Zn₂HgCdS₄ (R3m, no. 160); PBEsol; atomic volume 22 Å³ per atom
C2Si3 (Cm); r2SCAN+rVV10; atomic volume 12 Å³ per atom